Simulation summary

[vdW-DF3-opt2] OSnTi in P3m1, trigonal: cell volume per atom = 18.6 Å3/atom
[GW (G0W0 from HSE06)] Sb₂Se₅Sn in P1, triclinic: calculated lowest direct bandgap = 2.710 eV